Relaxed structures from a DFT study of these cases:
- a regular As-As bond with added H near the interface of Al2O3 on As-terminated GaAs(001)
- a regular As-As bond near the interface of Al2O3 on As-terminated GaAs(001)

They can include metastable forms and reference structures, such as a clean host or a free molecule. Learned potentials proposed many of the starting structures, and made any amorphous part.

A periodic cell (Al56As56Ga48H5O78, charge -1), relaxed in r2SCAN:
243
Lattice="11.3358 0 0 0 11.3358 0 -0.0883 -0.3394 31.3893" pbc="T T T"
As 9.626 3.475 0.06
As 3.636 3.542 0.268
As 1.129 6.549 0.276
As 7.528 7.301 0.318
As 0.871 0.403 0.383
H 0.06 5.49 0.5
As 10.318 10.026 0.554
As 4.848 10.153 0.739
As 6.556 0.591 0.924
Ga 8.569 5.281 1.418
Ga 11.159 2.523 1.639
Ga 2.701 5.279 1.703
Ga 5.372 2.682 1.766
Ga 0.033 8.071 1.828
Ga 5.89 8.178 1.886
Ga 2.75 11.02 1.899
Ga 8.571 10.943 2.086
As 7.066 3.972 3.024
As 4.232 6.742 3.065
As 9.835 6.681 3.139
As 1.314 3.855 3.167
As 4.119 1.167 3.299
As 9.931 1.163 3.307
As 1.435 9.489 3.27
As 7.14 9.538 3.458
Ga 5.644 5.33 4.522
Ga 8.407 2.571 4.602
Ga 11.268 5.295 4.583
Ga 2.865 8.072 4.641
Ga 2.705 2.547 4.705
Ga 8.541 8.047 4.739
Ga -0.006 10.977 4.658
Ga 5.604 11.035 4.683
As 4.219 3.953 6.021
As 1.393 6.682 6.024
As 1.364 1.062 6.103
As 7.047 1.116 6.05
As 9.852 3.925 6.053
As 7.023 6.684 6.069
As 9.93 9.55 6.078
As 4.218 9.554 6.059
Ga 5.614 2.521 7.458
Ga 11.258 2.484 7.491
Ga 2.805 5.318 7.495
Ga 8.448 5.304 7.504
Ga 0.014 8.127 7.467
Ga 5.641 8.147 7.491
Ga 2.805 10.974 7.492
Ga 8.473 10.989 7.466
As 4.225 1.078 8.874
As 9.865 1.06 8.918
As 1.373 3.89 8.898
As 7.031 3.891 8.904
As 4.216 6.742 8.916
As 9.894 6.739 8.87
As 1.402 9.541 8.891
As 7.063 9.571 8.896
Ga 2.798 2.465 10.32
Ga 8.429 2.476 10.341
Ga 5.638 5.315 10.335
Ga 11.284 5.322 10.314
Ga 8.494 8.142 10.319
Ga -0.026 10.946 10.304
Ga 5.643 11.012 10.314
Ga 2.804 8.157 10.352
As 1.391 1.016 11.71
As 4.229 3.88 11.731
As 9.829 3.935 11.719
As 1.376 6.719 11.74
As 7.078 6.722 11.737
As 9.91 9.54 11.742
As 4.221 9.609 11.727
As 7.044 1.058 11.778
Ga 11.244 2.446 13.029
Ga 2.805 5.293 13.143
Ga 5.675 8.198 13.098
Ga 5.625 2.488 13.218
Ga -0.031 8.113 13.2
Ga 2.818 10.993 13.219
Ga 8.501 10.959 13.168
Ga 8.438 5.313 13.26
As 1.345 3.793 14.423
As 9.893 1.1 14.515
As 4.258 6.775 14.473
As 1.396 9.531 14.605
As 7.081 9.541 14.556
As 4.203 1.113 14.661
As 7.01 3.883 14.705
As 9.9 6.716 14.677
Ga 11.232 5.043 15.924
Ga 0.008 11.042 15.94
Ga 5.482 5.333 16.038
Ga 2.93 8.182 15.995
Ga 5.685 10.983 15.989
Ga 8.518 2.438 16.095
Ga 2.706 2.55 16.055
Ga 8.491 8.186 16.11
As 1.917 6.074 17.026
As 9.521 10.102 17.145
H 2.572 -0.102 17.301
As 4.633 9.263 17.305
As 1.466 0.922 17.5
As 10.15 3.561 17.497
As 3.697 4.363 17.455
As 7.089 6.628 17.525
As 7.055 1 17.551
H 5.937 2.068 17.719
H 1.422 6.277 18.452
Al 8.735 5.184 18.57
Al 10.039 9.843 19.401
Al 4.28 10.213 19.455
O 9.757 6.111 19.676
Al 6.393 7.446 19.711
O 10.926 8.338 19.948
O 2.568 10.351 20.048
O 5.296 0.295 20.059
O 8.206 4.333 20.146
O 8.415 10.143 20.119
Al 7.262 0.137 20.232
O 2.728 2.025 20.244
O 2.27 7.526 20.241
Al 1.451 0.617 20.305
O 5.135 8.784 20.286
O 5.48 3.248 20.409
O 5.136 6.261 20.426
Al 1.219 9.103 20.36
O 0.048 10.671 20.404
Al 4.439 1.792 20.546
O 8.256 1.607 20.562
O 0.247 2 20.616
O 0.361 4.651 20.617
Al 3.969 7.551 20.749
Al 7.245 3.073 20.799
O 2.843 4.711 20.8
Al 1.55 5.942 20.75
O 7.771 7.749 20.774
Al 1.539 3.292 20.923
Al 9.895 4.763 20.913
Al 9.606 7.426 20.895
Al 4.596 4.705 21.102
Al 9.977 1.676 21.279
Al 7.881 9.252 21.826
O 9.697 3.283 22.074
O 9.621 8.916 22.135
O 1.101 9.092 22.143
O 7.195 10.93 22.098
O 1.767 0.628 22.23
O 9.741 6.065 22.158
O 4.401 1.685 22.324
Al 10.953 10.144 22.348
O 10.142 0.418 22.493
O 1.312 6.39 22.485
O 3.769 7.667 22.485
O 7.004 2.919 22.582
O 4.843 4.529 22.828
O 1.488 3.453 22.869
Al 3.384 0.384 22.982
Al 2.072 7.927 23.003
O 4.086 10.216 22.987
O 6.7 8.532 23.159
Al 4.954 8.806 23.229
Al 5.437 2.611 23.42
Al 8.561 3.072 23.409
Al 1.337 1.799 23.521
Al 7.508 0.231 23.724
Al 1.311 5.07 23.663
Al 9.538 5.944 23.875
O 8.629 1.557 24.223
O 11.21 10.34 24.167
O 6.009 0.94 24.352
O 8.496 4.52 24.364
Al 10.045 0.417 24.495
O 2.727 1.13 24.466
O 8.759 7.393 24.454
O 8.655 10.426 24.549
O -0.035 1.811 24.578
Al 4.599 5.064 24.559
O 11.103 5.371 24.623
O 2.753 5.604 24.569
O 2.05 8.477 24.67
Al 6.742 7.677 24.804
O 4.95 3.328 24.93
O 4.942 8.252 24.921
O 6.287 5.941 25.01
Al 9.119 8.9 25.319
Al 0.779 9.53 25.381
Al 7.504 4.906 25.828
Al 3.497 9.001 25.775
Al 5.61 0.367 25.982
O 4.244 10.599 25.953
Al 2.849 0.551 26.156
Al -0.013 1.998 26.35
O 7.578 8.525 26.256
O 10.728 8.762 26.278
Al 10.826 5.117 26.441
Al 2.725 6.04 26.352
O 1.897 10.365 26.384
O 10.31 0.534 26.492
O 4.143 5.046 26.47
O 9.005 5.625 26.61
Al 4.729 3.395 26.705
O 4.459 1.524 26.821
O 1.705 1.879 26.807
O 6.983 0.061 26.924
O 10.63 3.473 26.948
O 6.557 3.843 26.949
O 3.171 7.687 26.949
O 1.127 5.627 26.951
Al 7.718 8.407 27.981
Al 11.121 8.699 28.09
Al 10.335 0.337 28.261
O 3.764 3.16 28.412
Al 8.844 5.656 28.389
O 7.431 6.741 28.491
Al 6.942 0.141 28.638
Al 1.717 2.365 28.554
O 9.414 8.611 28.611
Al 4.443 1.403 28.728
O 11.205 1.785 28.746
Al 6.814 3.576 28.721
O 10.551 5.511 28.708
O 1.042 7.63 28.668
Al 2.964 7.716 28.742
O 0.193 10.354 28.658
O 8.485 4.02 28.873
Al 1.046 5.748 28.889
O 5.14 -0.234 28.994
O 6.238 1.935 28.979
O 8.808 0.027 29.101
O 2.66 0.899 29.061
Al 10.552 3.549 29.087
O 1.077 3.906 29.14
O 2.911 5.907 29.065
O 7.118 9.542 29.218
O 4.847 7.798 29.281
O 5.664 4.866 29.383
O 2.941 9.435 29.366
Al 1.749 10.754 29.55
Al 3.905 4.496 29.62
Al 6.109 6.574 29.735
Al 4.753 9.553 29.735
Al 8.812 9.743 29.944
H 6.846 0.414 30.856

A periodic cell (Al56As56Ga48H5O78, charge +1), relaxed in r2SCAN:
243
Lattice="11.3358 0 0 0 11.3358 0 -0.0883 -0.3394 31.3893" pbc="T T T"
As 9.617 3.466 0.051
As 3.627 3.511 0.267
As 1.112 6.521 0.269
As 7.543 7.32 0.303
As 0.867 0.405 0.385
H 0.049 5.465 0.517
As 10.326 10.019 0.555
As 4.853 10.154 0.738
As 6.566 0.585 0.921
Ga 8.58 5.286 1.406
Ga 11.161 2.521 1.63
Ga 2.704 5.265 1.694
Ga 5.382 2.674 1.759
Ga 0.04 8.066 1.816
Ga 5.898 8.181 1.881
Ga 2.758 11.02 1.89
Ga 8.581 10.936 2.087
As 7.077 3.97 3.003
As 4.242 6.732 3.046
As 9.846 6.674 3.124
As 1.32 3.846 3.158
As 1.448 9.48 3.249
As 4.129 1.162 3.287
As 9.943 1.158 3.299
As 7.149 9.533 3.456
Ga 5.656 5.323 4.501
Ga 8.418 2.57 4.581
Ga 11.277 5.29 4.566
Ga 2.876 8.066 4.618
Ga 0.013 10.965 4.637
Ga 2.719 2.539 4.689
Ga 8.556 8.036 4.721
Ga 5.611 11.034 4.668
As 7.062 1.111 6.029
As 4.238 3.942 6.001
As 9.863 3.918 6.035
As 1.405 6.676 6.002
As 7.039 6.672 6.049
As 4.224 9.552 6.04
As 1.385 1.046 6.084
As 9.956 9.53 6.056
Ga 5.634 2.515 7.436
Ga 5.656 8.145 7.446
Ga 8.497 10.977 7.416
Ga 11.279 2.472 7.45
Ga 2.821 5.311 7.455
Ga 8.465 5.295 7.485
Ga 0.034 8.11 7.454
Ga 2.819 10.965 7.483
As 7.09 9.56 8.846
As 9.89 1.041 8.87
As 4.251 1.073 8.862
As 1.393 3.879 8.857
As 7.052 3.882 8.893
As 4.232 6.74 8.869
As 9.915 6.718 8.865
As 1.416 9.526 8.89
Ga 8.473 2.45 10.286
Ga 2.818 2.475 10.28
Ga -0.027 5.281 10.288
Ga 5.65 5.333 10.282
Ga 2.836 8.135 10.321
Ga 8.5 8.137 10.275
Ga -0.027 10.936 10.275
Ga 5.698 11.003 10.263
As 1.41 1.014 11.661
As 7.102 1.047 11.746
As 4.243 3.918 11.691
As 9.868 3.868 11.704
As 1.401 6.687 11.707
As 7.098 6.713 11.709
As 9.883 9.542 11.725
As 4.298 9.582 11.673
Ga 11.278 2.387 13.043
Ga 5.705 2.547 13.094
Ga 2.814 5.286 13.146
Ga 11.284 8.073 13.102
Ga 5.723 8.188 13.087
Ga 2.89 10.995 13.08
Ga 8.459 5.268 13.174
Ga 8.507 10.956 13.2
As 1.368 3.751 14.44
As 1.426 9.541 14.393
As 4.265 1.185 14.477
As 4.299 6.796 14.488
As 9.94 1.042 14.596
As 9.882 6.668 14.575
As 7.064 9.545 14.643
As 7.04 3.879 14.675
Ga 11.217 5.043 15.872
Ga 2.79 8.159 15.863
Ga 0.123 10.946 15.914
Ga 5.652 11.13 15.898
Ga 2.82 2.505 15.995
Ga 5.485 5.304 16.021
Ga 8.557 2.461 16.073
Ga 8.566 8.169 16.064
As 1.895 6.079 16.995
As 10.505 9.118 17.128
As 3.683 10.174 17.149
As 1.892 0.616 17.421
As 3.689 4.365 17.445
As 7.106 0.968 17.519
As 10.141 3.61 17.507
As 7.061 6.684 17.492
H 6.08 2.069 17.799
H 1.409 6.332 18.41
Al 8.724 5.243 18.587
Al 10.132 9.839 19.315
Al 4.443 10.273 19.401
O 9.724 6.16 19.718
Al 6.423 7.383 19.711
O 5.139 8.731 20.001
O 8.559 10.215 20.014
O 5.382 0.333 20.067
O 0.317 10.659 20.057
Al 7.369 0.143 20.222
O 2.745 2.063 20.25
O 8.19 4.372 20.155
O 2.226 7.544 20.226
O 10.863 8.37 20.165
Al 1.457 0.712 20.318
O 5.48 3.286 20.411
Al 1.159 9.072 20.403
O 2.868 10.234 20.405
O 8.265 1.651 20.543
O 5.13 6.28 20.46
Al 4.464 1.821 20.552
O 0.247 2.037 20.565
O 0.34 4.679 20.632
Al 3.951 7.586 20.68
Al 7.244 3.103 20.804
O 2.826 4.746 20.831
Al 1.519 5.966 20.778
O 7.732 7.807 20.812
Al 9.874 4.788 20.938
Al 1.531 3.333 20.956
Al 9.554 7.438 20.976
Al 4.581 4.724 21.129
Al 9.985 1.691 21.254
H 3.193 10.192 21.361
Al 7.836 9.22 21.942
O 9.707 3.284 22.074
O 7.246 10.917 22.065
O 1.797 0.693 22.228
O 9.686 6.061 22.207
O 1.069 9.155 22.189
O 10.219 0.356 22.345
O 4.42 1.742 22.328
O 9.545 8.885 22.281
O 3.729 7.776 22.417
O 1.279 6.42 22.506
Al 10.864 10.066 22.53
O 7.018 2.934 22.582
O 4.048 10.287 22.783
O 1.436 3.473 22.895
O 4.841 4.54 22.852
Al 3.406 0.491 23.042
Al 2.038 7.942 23.033
O 6.62 8.581 23.199
Al 4.877 8.875 23.27
Al 5.449 2.683 23.419
Al 8.575 3.078 23.415
Al 1.279 1.811 23.554
Al 7.508 0.229 23.714
Al 1.268 5.098 23.706
Al 9.487 5.948 23.934
O 8.658 1.529 24.167
O 6.006 0.932 24.331
O 11.177 10.374 24.27
O 8.456 4.509 24.389
O 2.691 1.167 24.497
O 8.678 7.4 24.485
O -0.068 1.797 24.644
Al 4.568 5.071 24.597
O 2.733 5.644 24.575
O 8.634 10.424 24.582
Al 10.008 0.417 24.685
O 11.066 5.405 24.662
O 2.018 8.515 24.684
Al 6.673 7.691 24.846
O 4.944 3.33 24.947
O 4.859 8.282 24.927
O 6.239 5.956 25.032
Al 9.06 8.884 25.38
Al 0.75 9.527 25.465
Al 3.437 9.041 25.84
Al 7.463 4.914 25.855
O 4.23 10.635 25.861
Al 5.606 0.392 25.984
Al 2.842 0.581 26.189
O 7.504 8.545 26.287
O 10.685 8.754 26.322
Al -0.034 2.01 26.442
Al 2.706 6.051 26.384
O 1.922 10.355 26.424
O 10.264 0.535 26.547
O 4.113 5.042 26.473
Al 10.795 5.15 26.51
O 8.958 5.648 26.614
Al 4.708 3.397 26.731
O 4.442 1.527 26.832
O 1.696 1.893 26.827
O 6.975 0.085 26.929
O 10.58 3.492 26.965
O 6.526 3.847 26.971
O 1.116 5.632 26.967
O 3.146 7.699 26.976
Al 7.661 8.405 28.015
Al 11.073 8.681 28.156
Al 10.304 0.32 28.325
O 3.728 3.162 28.421
Al 8.807 5.674 28.399
O 7.379 6.735 28.488
Al 1.73 2.384 28.579
O 9.357 8.604 28.64
Al 6.918 0.15 28.652
O 11.188 1.788 28.707
Al 6.794 3.581 28.748
O 10.529 5.538 28.655
O 1.022 7.633 28.698
O 0.175 10.345 28.671
Al 4.424 1.406 28.759
Al 2.95 7.716 28.777
O 8.464 4.035 28.881
Al 1.029 5.754 28.923
O 5.116 -0.233 28.974
O 6.214 1.94 28.992
O 8.77 0.005 29.136
O 2.644 0.896 29.065
Al 10.52 3.55 29.086
O 1.041 3.91 29.147
O 2.896 5.904 29.071
O 7.055 9.541 29.239
O 4.825 7.79 29.295
O 5.639 4.861 29.404
O 2.938 9.439 29.376
Al 3.883 4.494 29.646
Al 1.741 10.749 29.567
Al 4.764 9.552 29.74
Al 6.082 6.569 29.758
Al 8.746 9.717 30.001
H 6.849 0.414 30.851

A periodic cell (Al56As56Ga48H5O78, charge +1), relaxed in r2SCAN:
243
Lattice="11.3358 0 0 0 11.3358 0 -0.0883 -0.3394 31.3893" pbc="T T T"
As 9.621 3.462 0.042
As 3.632 3.514 0.27
As 1.109 6.517 0.267
As 7.542 7.31 0.312
As 0.872 0.408 0.383
H 0.045 5.463 0.519
As 10.328 10.026 0.556
As 4.858 10.156 0.743
As 6.569 0.588 0.921
Ga 8.576 5.279 1.401
Ga 11.161 2.521 1.627
Ga 2.703 5.266 1.694
Ga 5.383 2.674 1.761
Ga 0.037 8.067 1.812
Ga 5.898 8.179 1.883
Ga 2.758 11.021 1.89
Ga 8.579 10.939 2.087
As 7.076 3.97 3.007
As 4.237 6.736 3.049
As 9.843 6.675 3.121
As 1.317 3.848 3.158
As 1.444 9.482 3.249
As 4.127 1.164 3.289
As 9.941 1.162 3.301
As 7.147 9.536 3.457
Ga 5.652 5.326 4.5
Ga 8.414 2.571 4.583
Ga 11.273 5.294 4.564
Ga 2.87 8.069 4.619
Ga 0.009 10.967 4.636
Ga 2.715 2.542 4.688
Ga 8.553 8.038 4.719
Ga 5.608 11.036 4.668
As 7.055 1.115 6.032
As 4.231 3.947 6.002
As 9.858 3.924 6.036
As 1.398 6.681 6.005
As 7.033 6.678 6.049
As 4.218 9.557 6.041
As 1.379 1.051 6.084
As 9.949 9.535 6.058
Ga 5.625 2.52 7.437
Ga 11.271 2.477 7.449
Ga 5.649 8.15 7.445
Ga 8.49 10.981 7.417
Ga 2.814 5.316 7.455
Ga 8.457 5.301 7.484
Ga 0.026 8.116 7.455
Ga 2.811 10.971 7.482
As 7.08 9.568 8.849
As 9.88 1.049 8.871
As 4.24 1.079 8.865
As 1.382 3.886 8.858
As 7.041 3.891 8.894
As 4.223 6.749 8.869
As 9.903 6.726 8.867
As 1.407 9.534 8.891
Ga 2.807 2.485 10.282
Ga 8.46 2.459 10.284
Ga 5.64 5.344 10.283
Ga 11.297 5.289 10.286
Ga 2.827 8.144 10.32
Ga 8.488 8.145 10.278
Ga 11.298 10.944 10.275
Ga 5.685 11.008 10.265
As 1.395 1.023 11.662
As 7.085 1.058 11.744
As 4.23 3.933 11.692
As 9.849 3.884 11.704
As 1.387 6.699 11.705
As 7.083 6.724 11.717
As 4.288 9.586 11.681
As 9.87 9.552 11.726
Ga 11.257 2.401 13.034
Ga 5.69 2.562 13.091
Ga 2.802 5.304 13.145
Ga 11.271 8.082 13.101
Ga 5.71 8.194 13.105
Ga 2.874 11.002 13.078
Ga 8.445 5.284 13.181
Ga 8.485 10.963 13.194
As 1.339 3.776 14.427
As 1.413 9.543 14.392
As 4.258 1.189 14.467
As 4.273 6.807 14.51
As 9.907 1.064 14.585
As 9.869 6.686 14.588
As 7.024 3.893 14.68
As 7.056 9.559 14.655
Ga 2.788 2.508 15.947
Ga 11.203 5.061 15.881
Ga 2.788 8.198 15.896
Ga 0.077 10.951 15.873
Ga 5.64 11.144 15.906
Ga 5.481 5.322 16.033
Ga 8.531 2.473 16.082
Ga 8.562 8.189 16.087
As 1.876 6.095 17.018
As 10.516 9.142 17.15
As 3.701 10.197 17.161
As 1.848 0.609 17.372
As 3.658 4.349 17.43
As 7.082 0.995 17.529
As 10.124 3.622 17.509
As 7.036 6.706 17.508
H 6.049 2.094 17.795
H 1.388 6.312 18.441
Al 8.698 5.252 18.583
H 2.781 2.24 19.107
Al 10.098 9.795 19.36
Al 4.267 10.254 19.499
O 9.689 6.17 19.714
Al 6.394 7.403 19.734
O 5.076 8.735 20.034
O 8.499 10.16 19.984
O 5.378 0.267 20.078
O 2.853 2.017 20.07
O 8.181 4.367 20.15
O 10.928 8.315 20.126
Al 7.36 0.11 20.231
O 2.603 10.343 20.189
O 2.258 7.526 20.256
O 0.085 10.666 20.349
Al 1.456 0.536 20.361
O 5.509 3.266 20.405
Al 1.213 9.093 20.419
O 8.29 1.618 20.54
O 5.114 6.26 20.471
Al 4.593 1.766 20.579
O 0.322 2.01 20.573
O 0.305 4.707 20.654
Al 3.955 7.573 20.746
Al 7.278 3.081 20.81
O 2.794 4.673 20.831
Al 1.52 5.974 20.787
O 7.718 7.793 20.831
Al 9.837 4.811 20.938
Al 9.572 7.452 20.972
Al 1.429 3.375 21.053
Al 4.573 4.698 21.133
Al 10.015 1.683 21.257
Al 7.837 9.208 21.963
O 9.705 3.284 22.052
O 7.266 10.917 22.076
O 1.85 0.761 22.187
O 9.69 6.076 22.21
O 9.571 8.924 22.214
O 1.096 9.134 22.201
O 4.392 1.742 22.314
Al 10.909 10.117 22.422
O 10.214 0.433 22.462
O 1.308 6.409 22.52
O 3.759 7.736 22.477
O 7.02 2.912 22.58
O 4.837 4.521 22.85
O 1.436 3.483 22.922
O 4.175 10.278 22.894
Al 3.422 0.416 23.008
Al 2.063 7.946 23.046
O 6.654 8.551 23.224
Al 4.913 8.836 23.314
Al 5.452 2.646 23.438
Al 8.582 3.073 23.414
Al 1.331 1.81 23.577
Al 7.518 0.236 23.729
Al 1.281 5.117 23.742
Al 9.505 5.954 23.94
O 8.649 1.548 24.205
O 11.215 10.367 24.21
O 6.01 0.95 24.333
O 8.474 4.51 24.374
O 2.722 1.118 24.478
O 8.714 7.411 24.484
Al 10.048 0.425 24.58
O -0.038 1.818 24.627
Al 4.586 5.069 24.6
O 2.753 5.634 24.596
O 8.654 10.425 24.556
O 11.077 5.411 24.676
O 2.045 8.504 24.701
O 4.938 3.326 24.948
Al 6.709 7.676 24.87
O 6.267 5.938 25.027
O 4.898 8.251 24.974
Al 9.089 8.903 25.372
Al 0.766 9.54 25.434
Al 7.482 4.892 25.85
Al 3.462 9.028 25.851
O 4.248 10.619 25.913
Al 5.613 0.387 25.985
Al 2.857 0.565 26.188
O 7.543 8.545 26.292
O 10.709 8.766 26.307
Al -0.023 2.002 26.423
Al 2.732 6.047 26.403
O 1.922 10.358 26.419
O 10.297 0.518 26.502
O 4.144 5.046 26.486
Al 10.809 5.149 26.528
O 8.963 5.638 26.61
Al 4.72 3.392 26.733
O 4.455 1.527 26.831
O 1.716 1.897 26.805
O 6.989 0.084 26.92
O 10.591 3.483 26.96
O 6.543 3.829 26.966
O 1.139 5.619 26.97
O 3.16 7.695 26.992
Al 7.69 8.405 28.018
Al 11.099 8.681 28.136
Al 10.322 0.312 28.279
O 3.738 3.158 28.422
Al 8.815 5.669 28.394
O 7.396 6.738 28.495
Al 6.934 0.143 28.643
Al 1.744 2.382 28.56
O 10.542 5.535 28.629
O 9.387 8.602 28.636
O 11.204 1.777 28.684
Al 6.808 3.573 28.745
O 1.034 7.626 28.699
O 0.187 10.342 28.665
Al 4.437 1.399 28.754
Al 2.957 7.714 28.788
O 8.477 4.03 28.877
Al 1.042 5.746 28.922
O 5.131 -0.24 28.976
O 6.226 1.933 28.992
O 8.794 0.015 29.111
O 2.654 0.893 29.054
Al 10.53 3.533 29.066
O 1.048 3.902 29.142
O 2.908 5.899 29.079
O 7.09 9.547 29.239
O 4.835 7.792 29.305
O 5.654 4.857 29.399
O 2.941 9.437 29.384
Al 3.898 4.489 29.647
Al 1.746 10.751 29.562
Al 4.761 9.553 29.747
Al 6.093 6.567 29.759
Al 8.784 9.736 29.98
H 6.853 0.416 30.852

A periodic cell (Al56As56Ga48H5O78, charge +1), relaxed in r2SCAN:
243
Lattice="11.3358 0 0 0 11.3358 0 -0.0883 -0.3394 31.3893" pbc="T T T"
As 9.629 3.447 0.04
As 3.648 3.498 0.262
As 1.125 6.504 0.268
As 7.556 7.292 0.296
As 0.883 0.391 0.38
H 0.062 5.449 0.52
As 10.34 10.008 0.545
As 4.872 10.138 0.742
As 6.584 0.572 0.915
Ga 8.591 5.265 1.391
Ga 11.177 2.503 1.615
Ga 5.402 2.661 1.75
Ga 2.722 5.25 1.687
Ga 0.053 8.055 1.806
Ga 5.92 8.16 1.873
Ga 2.775 11.006 1.883
Ga 8.598 10.923 2.077
As 7.098 3.953 2.998
As 4.261 6.717 3.04
As 1.337 3.829 3.148
As 9.862 6.658 3.113
As 1.465 9.465 3.241
As 4.149 1.149 3.28
As 9.962 1.143 3.291
As 7.169 9.518 3.447
Ga 5.677 5.308 4.49
Ga 8.439 2.554 4.572
Ga 11.297 5.277 4.552
Ga 2.896 8.052 4.607
Ga 0.033 10.951 4.625
Ga 2.74 2.527 4.677
Ga 8.577 8.022 4.71
Ga 5.632 11.02 4.656
As 7.083 1.096 6.021
As 4.26 3.928 5.992
As 9.887 3.904 6.025
As 1.427 6.661 5.993
As 7.062 6.657 6.039
As 4.245 9.538 6.029
As 9.977 9.518 6.047
As 1.408 1.032 6.071
Ga 5.657 2.502 7.424
Ga 11.304 2.457 7.435
Ga 2.846 5.299 7.443
Ga 0.058 8.098 7.44
Ga 5.679 8.131 7.43
Ga 8.52 10.965 7.405
Ga 8.491 5.284 7.47
Ga 2.842 10.953 7.468
As 1.419 3.863 8.843
As 7.112 9.545 8.833
As 9.916 1.029 8.858
As 4.274 1.059 8.851
As 7.078 3.871 8.879
As 4.259 6.729 8.858
As 9.941 6.706 8.854
As 1.44 9.516 8.877
Ga 5.72 10.986 10.247
Ga 8.501 2.442 10.27
Ga 2.845 2.463 10.268
Ga 0.003 5.267 10.268
Ga 5.683 5.325 10.266
Ga 2.862 8.127 10.304
Ga 8.525 8.126 10.258
Ga -0.001 10.925 10.262
As 1.432 1.003 11.651
As 7.131 1.03 11.721
As 4.279 3.908 11.672
As 9.893 3.867 11.692
As 1.431 6.672 11.688
As 7.132 6.704 11.701
As 9.906 9.53 11.712
As 4.32 9.57 11.665
Ga 11.296 2.381 13.023
Ga 5.74 2.529 13.064
Ga 2.865 5.29 13.122
Ga -0.028 8.053 13.074
Ga 5.75 8.176 13.073
Ga 2.908 10.982 13.071
Ga 8.496 5.266 13.173
Ga 8.53 10.948 13.182
As 4.3 1.176 14.445
As 1.414 3.746 14.395
As 1.439 9.503 14.368
As 4.357 6.771 14.488
As 9.958 1.038 14.581
As 9.909 6.679 14.596
As 7.082 9.547 14.629
As 7.079 3.86 14.65
Ga -0.018 5.053 15.84
Ga 2.837 8.147 15.829
Ga 2.848 2.491 15.95
Ga 0.151 10.935 15.864
Ga 5.681 11.138 15.887
Ga 5.565 5.276 16.028
Ga 8.571 2.453 16.066
Ga 8.58 8.218 16.088
As 1.972 6.074 16.994
As 3.717 10.16 17.08
As 10.491 9.186 17.195
As 1.883 0.622 17.331
As 3.739 4.333 17.423
As 7.105 0.989 17.519
As 10.231 3.574 17.511
As 7.05 6.699 17.554
H 6.093 2.108 17.765
Al 9.135 5.594 18.077
H 1.494 6.346 18.41
Al 10.032 9.818 19.421
Al 4.101 10.462 19.393
O 9.599 6.152 19.681
O 5.23 0.422 20.008
Al 7.023 6.359 20.047
O 8.397 10.175 20.04
O 10.951 8.29 20.094
O 2.472 10.467 20.121
Al 7.249 0.187 20.212
O 2.634 2.069 20.273
O 2.318 7.562 20.265
Al 1.388 0.648 20.407
Al 1.216 9.127 20.411
O -0.001 10.682 20.419
O 8.155 1.742 20.506
O 5.382 3.306 20.455
O 5.218 6.262 20.524
O 4.814 9.157 20.46
Al 4.35 1.869 20.583
O 0.172 2.033 20.585
O 0.288 4.733 20.608
O 7.752 4.767 20.596
O 2.787 4.757 20.806
Al 1.517 6.006 20.784
Al 4.048 7.574 20.756
Al 7.124 3.181 20.914
Al 1.451 3.35 20.934
Al 9.793 4.843 20.928
O 7.814 7.685 20.903
Al 9.649 7.491 21.04
Al 4.515 4.732 21.195
Al 9.899 1.72 21.257
H 4.635 9.692 21.32
Al 7.828 9.247 21.845
O 9.563 3.339 21.999
O 7.188 10.956 22.053
O 9.795 6.105 22.206
O 9.585 9.001 22.172
O 1.101 9.138 22.188
O 1.701 0.643 22.271
O 4.326 1.695 22.351
Al 10.934 10.212 22.379
O 10.091 0.478 22.475
O 1.3 6.419 22.519
O 3.782 7.687 22.506
O 6.928 2.867 22.659
O 4.19 10.24 22.762
O 1.424 3.48 22.875
O 4.786 4.559 22.889
Al 3.34 0.358 22.984
Al 2.07 7.943 23.026
O 6.651 8.573 23.198
Al 8.508 3.092 23.427
Al 4.912 8.808 23.354
Al 5.385 2.534 23.499
Al 1.31 1.829 23.573
Al 7.503 0.242 23.71
Al 1.281 5.098 23.711
Al 9.526 5.96 23.93
O 8.604 1.579 24.237
O 11.211 10.415 24.184
O 5.982 0.903 24.355
O 8.465 4.543 24.363
O 2.702 1.091 24.474
O 8.728 7.421 24.452
O 8.642 10.445 24.547
Al 10.019 0.455 24.561
O -0.064 1.852 24.62
Al 4.567 5.06 24.613
O 2.725 5.623 24.611
O 11.081 5.394 24.671
O 2.062 8.546 24.672
Al 6.737 7.676 24.845
O 4.885 3.304 24.965
O 6.265 5.946 25.034
O 4.913 8.259 25.005
Al 9.096 8.921 25.339
Al 0.763 9.575 25.4
Al 7.479 4.905 25.852
Al 3.446 9.016 25.864
O 4.226 10.607 25.884
Al 5.602 0.354 26.006
Al 2.843 0.563 26.185
O 7.562 8.542 26.27
O 10.716 8.782 26.274
Al -0.033 2.007 26.413
Al 2.713 6.029 26.407
O 1.907 10.357 26.432
O 10.289 0.526 26.497
O 4.138 5.045 26.497
Al 10.804 5.137 26.511
O 8.97 5.639 26.612
Al 4.705 3.383 26.743
O 4.445 1.502 26.842
O 1.705 1.898 26.801
O 6.978 0.049 26.935
O 10.583 3.481 26.974
O 6.537 3.824 26.955
O 1.12 5.613 26.983
O 3.136 7.682 26.99
Al 7.697 8.404 27.996
Al 11.105 8.684 28.106
Al 10.319 0.312 28.271
O 3.737 3.15 28.42
Al 8.815 5.666 28.399
O 7.393 6.738 28.479
Al 1.728 2.371 28.559
O 9.395 8.596 28.613
Al 6.932 0.129 28.655
O 11.202 1.771 28.693
Al 6.801 3.566 28.735
O 10.533 5.522 28.665
O 1.024 7.622 28.698
O 0.181 10.34 28.658
Al 4.431 1.389 28.758
Al 2.945 7.704 28.786
O 8.467 4.027 28.878
Al 1.03 5.74 28.927
O 5.127 -0.25 28.988
O 6.222 1.925 28.989
O 8.796 0.007 29.112
O 2.647 0.886 29.051
Al 10.528 3.534 29.067
O 1.049 3.894 29.148
O 2.9 5.892 29.078
O 7.098 9.533 29.233
O 4.827 7.783 29.3
O 5.649 4.854 29.389
O 2.935 9.429 29.382
Al 3.895 4.485 29.64
Al 1.739 10.744 29.552
Al 6.093 6.563 29.743
Al 4.751 9.541 29.748
Al 8.796 9.721 29.964
H 6.871 0.395 30.845
